Relaxed structures from a DFT study of interstitial F at the coincidence interface of Al3Sc(111) with O-terminated α-quartz SiO2(0001)

They can include metastable forms and reference structures, such as a clean host or a free molecule. Learned potentials proposed many of the starting structures, and made any amorphous part.

A slab (Al60FO48Sc20Si20, net moment 1.6 μB), relaxed in r2SCAN with the first 24 atoms held:
149
Lattice="8.6688 5.0049 0 -8.6688 5.0049 0 0 0 38.53" pbc="T T F"
Si -1.861 3.516 15.063
Si -6.321 6.066 15.087
Si 2.376 6.011 15.206
Si -1.43 8.113 15.268
O 2.099 2.583 15.479
O -2.145 4.993 15.578
O 1.904 7.372 15.944
O 7.324 4.431 16.205
O -1.459 2.54 16.318
O -6.461 5.19 16.513
O -0.917 7.055 16.489
O 2.559 5.065 16.567
Al 2.22 3.282 17.142
Al -2.137 5.674 17.226
Al 2.312 8.431 17.369
Sc 6.624 5.895 17.591
Al -0.446 3.307 17.721
Sc 0.767 5.935 17.681
Al -0.732 8.459 17.805
Al 0.95 0.931 17.948
Al -3.807 3.241 17.94
Al 5.022 3.236 17.925
Al 3.835 5.717 17.895
Sc -4.898 5.806 17.953
O -3.62 6.888 6.499
O 5.616 6.52 6.591
O 0.319 4.587 6.686
O 1.129 9.074 6.746
O 3.018 3.184 7.554
O 6.414 5.557 7.609
O 1.833 8.016 7.743
Si -4.368 7.158 7.884
O 1.75 2.62 8.002
Si 0.682 3.916 8.086
Si 5.182 6.473 8.148
Si 0.674 9.012 8.296
O 3.821 5.802 8.624
O -4.993 5.879 8.666
O -0.739 8.432 8.749
O -0.548 3.216 8.884
O -3.35 7.869 8.942
O 1.308 5.029 9.094
O -3.136 2.674 9.155
O -7.522 5.138 9.35
Si 2.669 5.578 9.721
Si -2.021 8.302 9.71
Si -6.055 5.651 9.839
Si -1.784 3.175 9.89
O 2.306 6.99 10.435
O -2.106 4.62 10.539
O 6.356 4.72 10.456
O 2.458 1.96 10.775
O -5.456 4.482 10.802
O 3.227 4.533 10.848
O -1.649 7.22 10.863
O -1.449 2.136 11.102
Si 2.853 8.084 11.473
Si 6.972 5.642 11.628
Si -1.724 5.785 11.573
Si 2.835 3.217 11.694
O 8.357 4.977 12.121
O 4.175 7.497 12.188
O -0.291 5.449 12.254
O 1.541 3.553 12.599
O 1.723 8.305 12.618
O 4.067 2.842 12.694
O -2.841 5.86 12.759
O 5.951 5.703 12.911
Si 0.579 9.246 13.227
Si 0.431 4.461 13.298
Si 4.847 6.761 13.435
Si -3.779 6.827 13.635
O -0.648 3.489 14
O -7.424 5.407 14.133
O -0.359 8.246 14.097
O 3.714 5.997 14.336
O -3.178 2.853 14.414
O 1.112 5.4 14.446
O -4.817 5.903 14.5
O -2.872 7.712 14.687
Sc -2.07 4.223 19.997
Al 2.33 6.654 20.021
Sc 0.827 9.114 20.044
Al -0.648 1.695 20.105
Al 0.845 4.217 20.102
Al 6.564 4.191 20.079
Al -0.624 6.666 20.103
Al 2.266 1.639 20.18
Al -4.954 4.173 20.24
Al -3.53 6.7 20.222
Al 5.19 6.65 20.174
Sc 3.683 4.129 20.254
Al -2.065 2.51 22.465
Sc 0.82 2.512 22.488
Al 3.71 2.481 22.542
Al -6.422 4.992 22.506
Al -3.507 4.985 22.507
Al -0.637 5.006 22.463
Al 2.238 5.011 22.5
Al 5.154 5.009 22.532
Al 8.046 5.014 22.472
Sc -2.065 7.523 22.49
Al 0.814 7.502 22.466
Sc 3.697 7.482 22.508
Al -3.509 3.346 24.847
Sc 0.811 5.848 24.845
Sc 6.603 5.845 24.847
Al 2.251 8.344 24.849
Al -0.617 8.351 24.837
Al 0.814 0.852 24.853
Al -0.623 3.342 24.869
Al 2.252 3.34 24.876
Al 5.154 3.335 24.873
Sc -4.967 5.838 24.878
Al -2.07 5.848 24.865
Al 3.704 5.841 24.872
Al -0.632 1.688 27.24
Al 2.242 1.685 27.249
Al -4.975 4.186 27.218
Sc -2.089 4.179 27.218
Sc 3.71 4.172 27.234
Al 6.608 4.172 27.201
Al -3.54 6.67 27.246
Al -0.625 6.668 27.235
Al 2.224 6.655 27.233
Al 5.167 6.678 27.202
Sc 0.814 9.187 27.195
Al 0.808 4.171 27.259
Al 5.17 5.058 29.543
Sc 3.697 7.508 29.465
Al -2.056 2.583 29.627
Al -6.422 4.992 29.616
Al 8.069 5.005 29.588
Sc -2.106 7.526 29.554
Sc 0.816 2.483 29.688
Al 3.703 2.56 29.67
Al -3.48 4.989 29.669
Al -0.577 5.029 29.662
Al 2.229 5.027 29.715
Al 0.792 7.478 29.668
Al -0.606 8.409 31.843
Al 3.822 5.903 31.862
Sc 6.675 5.951 31.922
Al 2.246 8.315 31.877
Al 0.863 0.6 32.035
Al -3.644 3.332 32.046
Al 5.191 3.521 31.962
Sc -4.942 5.884 31.983
F -4.116 7.359 33.165

A slab (Al60O48Sc20Si20, net moment 1.6 μB), relaxed in r2SCAN with the first 24 atoms held:
148
Lattice="8.6688 5.0049 0 -8.6688 5.0049 0 0 0 38.53" pbc="T T F"
Si -1.861 3.516 15.063
Si -6.321 6.066 15.087
Si 2.376 6.011 15.206
Si -1.43 8.113 15.268
O 2.099 2.583 15.479
O -2.145 4.993 15.578
O 1.904 7.372 15.944
O 7.324 4.431 16.205
O -1.459 2.54 16.318
O -6.461 5.19 16.513
O -0.917 7.055 16.489
O 2.559 5.065 16.567
Al 2.22 3.282 17.142
Al -2.137 5.674 17.226
Al 2.312 8.431 17.369
Sc 6.624 5.895 17.591
Al -0.446 3.307 17.721
Sc 0.767 5.935 17.681
Al -0.732 8.459 17.805
Al 0.95 0.931 17.948
Al -3.807 3.241 17.94
Al 5.022 3.236 17.925
Al 3.835 5.717 17.895
Sc -4.898 5.806 17.953
O -3.625 6.891 6.497
O 5.608 6.524 6.591
O 0.319 4.59 6.687
O 1.135 9.068 6.748
O 3.014 3.185 7.558
O 6.405 5.557 7.606
O 1.836 8.013 7.749
Si -4.371 7.159 7.884
O 1.747 2.621 8.006
Si 0.677 3.917 8.087
Si 5.175 6.473 8.148
Si 0.675 9.01 8.297
O 3.815 5.802 8.624
O -4.995 5.879 8.666
O -0.741 8.432 8.746
O -0.553 3.215 8.88
O -3.351 7.868 8.942
O 1.301 5.029 9.097
O -3.141 2.671 9.158
O -7.523 5.137 9.35
Si 2.664 5.577 9.722
Si -2.022 8.301 9.709
Si -6.056 5.648 9.84
Si -1.787 3.173 9.89
O 2.302 6.987 10.44
O -2.106 4.618 10.54
O 6.356 4.719 10.456
O 2.457 1.955 10.779
O -5.456 4.478 10.799
O 3.224 4.529 10.845
O -1.648 7.218 10.861
O -1.448 2.134 11.101
Si 2.853 8.082 11.474
Si 6.972 5.641 11.628
Si -1.724 5.784 11.573
Si 2.834 3.215 11.694
O 8.357 4.975 12.12
O 4.176 7.495 12.188
O -0.291 5.449 12.253
O 1.54 3.552 12.599
O 1.726 8.307 12.621
O 4.067 2.843 12.694
O -2.842 5.861 12.758
O 5.952 5.702 12.912
Si 0.579 9.247 13.228
Si 0.431 4.46 13.298
Si 4.848 6.76 13.435
Si -3.779 6.828 13.635
O -0.648 3.489 14
O -7.426 5.408 14.134
O -0.358 8.246 14.097
O 3.715 5.997 14.337
O -3.177 2.853 14.414
O 1.113 5.4 14.445
O -4.818 5.902 14.499
O -2.872 7.712 14.687
Sc -2.069 4.222 19.998
Al 2.329 6.653 20.023
Sc 0.827 9.114 20.043
Al -0.648 1.694 20.106
Al 0.845 4.217 20.103
Al 6.565 4.19 20.079
Al -0.623 6.665 20.103
Al 2.266 1.64 20.179
Al -4.954 4.173 20.239
Al -3.53 6.699 20.222
Al 5.19 6.65 20.174
Sc 3.684 4.129 20.254
Al -2.065 2.509 22.467
Sc 0.821 2.51 22.489
Al 3.711 2.481 22.541
Al -6.42 4.991 22.504
Al -3.505 4.984 22.506
Al -0.636 5.005 22.463
Al 2.239 5.012 22.499
Al 5.155 5.009 22.533
Al 8.046 5.013 22.473
Sc -2.065 7.522 22.49
Al 0.814 7.502 22.466
Sc 3.698 7.483 22.506
Al -3.509 3.346 24.848
Sc 0.812 5.848 24.847
Al 2.253 8.346 24.847
Al -0.615 8.351 24.837
Al 0.815 0.851 24.853
Al -0.623 3.343 24.868
Al 2.254 3.34 24.876
Al 5.156 3.336 24.872
Sc -4.965 5.839 24.872
Al -2.069 5.845 24.865
Al 3.704 5.841 24.869
Sc 6.604 5.845 24.853
Al -0.628 1.688 27.24
Al 2.249 1.693 27.245
Al -4.973 4.195 27.216
Sc -2.088 4.177 27.223
Sc 3.711 4.178 27.226
Al 6.61 4.175 27.21
Al -3.534 6.674 27.242
Al -0.623 6.672 27.237
Al 2.228 6.659 27.231
Al 5.162 6.681 27.199
Sc 0.82 9.19 27.194
Al 0.809 4.174 27.257
Sc 3.694 7.516 29.464
Al -2.059 2.584 29.638
Al -6.414 5.009 29.613
Al 5.175 5.048 29.568
Al 8.08 5.021 29.581
Sc -2.094 7.528 29.559
Sc 0.817 2.495 29.678
Al 3.695 2.552 29.652
Al -3.479 5 29.665
Al -0.573 5.034 29.663
Al 2.231 5.033 29.704
Al 0.798 7.489 29.672
Al -0.594 8.442 31.839
Al 5.129 3.519 31.918
Al 3.842 5.926 31.852
Sc 6.686 5.955 31.928
Al 2.276 8.362 31.873
Al 0.875 0.633 32.046
Sc -4.932 5.903 31.966
Al -3.621 3.354 32.057

A slab (Al60O48Sc20Si20, net moment 1.6 μB), relaxed in r2SCAN with the first 24 atoms held:
148
Lattice="8.6688 5.0049 0 -8.6688 5.0049 0 0 0 38.53" pbc="T T F"
Si -1.861 3.516 15.063
Si -6.321 6.066 15.087
Si 2.376 6.011 15.206
Si -1.43 8.113 15.268
O 2.099 2.583 15.479
O -2.145 4.993 15.578
O 1.904 7.372 15.944
O 7.324 4.431 16.205
O -1.459 2.54 16.318
O -6.461 5.19 16.513
O -0.917 7.055 16.489
O 2.559 5.065 16.567
Al 2.22 3.282 17.142
Al -2.137 5.674 17.226
Al 2.312 8.431 17.369
Sc 6.624 5.895 17.591
Al -0.446 3.307 17.721
Sc 0.767 5.935 17.681
Al -0.732 8.459 17.805
Al 0.95 0.931 17.948
Al -3.807 3.241 17.94
Al 5.022 3.236 17.925
Al 3.835 5.717 17.895
Sc -4.898 5.806 17.953
O -3.625 6.889 6.498
O 5.61 6.527 6.59
O 0.318 4.586 6.686
O 1.133 9.072 6.747
O 3.016 3.187 7.558
O 6.409 5.559 7.605
O 1.834 8.014 7.747
Si -4.37 7.159 7.884
O 1.749 2.62 8.004
Si 0.679 3.915 8.086
Si 5.178 6.474 8.148
Si 0.674 9.011 8.296
O 3.818 5.802 8.625
O -4.995 5.879 8.665
O -0.742 8.434 8.746
O -0.551 3.215 8.883
O -3.351 7.868 8.943
O 1.304 5.029 9.094
O -3.139 2.673 9.157
O -7.523 5.138 9.35
Si 2.666 5.577 9.721
Si -2.022 8.303 9.71
Si -6.056 5.649 9.839
Si -1.786 3.175 9.891
O 2.303 6.987 10.439
O -2.106 4.62 10.539
O 6.356 4.72 10.455
O 2.458 1.956 10.778
O -5.456 4.478 10.799
O 3.226 4.529 10.845
O -1.647 7.22 10.861
O -1.449 2.136 11.103
Si 2.853 8.082 11.474
Si 6.972 5.641 11.628
Si -1.724 5.785 11.573
Si 2.834 3.216 11.694
O 8.357 4.976 12.12
O 4.176 7.495 12.187
O -0.291 5.45 12.254
O 1.54 3.553 12.598
O 1.725 8.307 12.62
O 4.066 2.844 12.695
O -2.842 5.862 12.758
O 5.951 5.702 12.912
Si 0.579 9.247 13.227
Si 0.431 4.461 13.298
Si 4.848 6.76 13.435
Si -3.779 6.828 13.635
O -0.648 3.489 14
O -7.425 5.407 14.133
O -0.359 8.246 14.097
O 3.714 5.997 14.337
O -3.177 2.854 14.413
O 1.113 5.399 14.446
O -4.818 5.903 14.5
O -2.872 7.712 14.687
Sc -2.069 4.223 19.996
Al 2.33 6.654 20.022
Sc 0.826 9.113 20.046
Al -0.651 1.692 20.105
Al 0.844 4.216 20.102
Al 6.563 4.192 20.079
Al -0.626 6.667 20.102
Al 2.265 1.636 20.179
Al -4.955 4.17 20.239
Al -3.532 6.698 20.224
Al 5.188 6.651 20.173
Sc 3.682 4.128 20.252
Al -2.069 2.507 22.466
Sc 0.82 2.508 22.484
Al 3.711 2.48 22.54
Al -6.42 4.99 22.503
Al -3.508 4.983 22.506
Al -0.634 5.007 22.459
Al 2.239 5.01 22.502
Al 5.154 5.009 22.532
Al 8.045 5.012 22.474
Sc -2.064 7.524 22.487
Al 0.813 7.501 22.474
Sc 3.694 7.482 22.51
Al 0.812 0.84 24.848
Sc 0.812 5.846 24.849
Al -0.626 8.346 24.85
Al -3.524 3.337 24.856
Al -0.629 3.339 24.851
Al 2.248 3.338 24.87
Al 5.154 3.336 24.866
Sc -4.97 5.834 24.871
Al -2.074 5.849 24.855
Al 3.7 5.841 24.875
Sc 6.595 5.843 24.854
Al 2.253 8.338 24.865
Al -0.636 1.678 27.219
Al 2.256 1.672 27.232
Al -4.973 4.175 27.229
Sc -2.081 4.175 27.187
Al 0.802 4.186 27.244
Sc 3.693 4.172 27.231
Al 6.592 4.177 27.219
Al -3.521 6.677 27.218
Al -0.63 6.67 27.24
Al 2.244 6.669 27.25
Al 5.143 6.674 27.227
Sc 0.81 9.179 27.22
Sc 0.811 2.468 29.589
Al 3.701 2.514 29.591
Al -2.055 2.559 29.568
Al -6.434 4.95 29.625
Al -3.474 5.007 29.571
Al 5.078 5.025 29.625
Al 8.039 5.014 29.587
Sc -2.117 7.543 29.583
Sc 3.718 7.526 29.603
Al -0.622 5.019 29.67
Al 2.181 5.008 29.724
Al 0.767 7.461 29.722
Al 2.403 3.297 31.938
Sc -4.876 5.786 31.87
Sc 6.577 5.955 31.868
Al -0.6 8.503 31.929
Al 0.891 0.733 32.029
Al 5.088 3.472 32.03
Al 3.595 5.775 31.954
Al 2.138 8.304 31.951
